Computed values

Co9ThSi2 [I4_1/amd], iron at the cobalt position (FeCo) (10-fold site), 1-in-18 replacement by DFT-PBEsol => lattice constant a 9.609 Å, lattice constant c 6.193 Å, mean distance from the doped site to its 10 nearest neighbours 2.449 Å, change in volume per atom 0.264 %
Ga3RhY2, (10-10) slab, thickness: approx. 14 Å, indexing: ordered cell by DFT-HSE06 => work function 3.12 eV
InCu3(100) [I4/mmm], 9.5 Å thick layer by DFT-HSE06 (remark: doubtful: it includes the strain energy of another functional's geometry) => surface energy 1.16 J/m2
Sn2InPd3(100) [Cmcm], 12.2 Å thick layer by DFT-HSE06 (remark: doubtful: it includes the strain energy of another functional's geometry) => surface energy 1.06 J/m2
Y4Au3Al [Pmm2], In substituting for Au (site 1 of 3), 1 in 12 by DFT-HSE06 => density of states within about 0.4 eV of the Fermi level 0.620 states/eV per atom
Al3GaN2Sb2 [Cmm2] by PET-OMat-S (machine-learned potential) => volume 19.2 Å³/atom
Al4Co5Cr [P4/mmm] by PET-OMat-S (machine-learned potential) => bulk modulus 182 GPa
Co5Mo(10-10) [P-62m], 7.5 Å thick layer by DFT-r2SCAN => density of states within about 0.2 eV of the Fermi level 1.038 states/eV per atom, spin polarisation near the Fermi level -25.40 %, largest spin moment on one atom 1.906 μB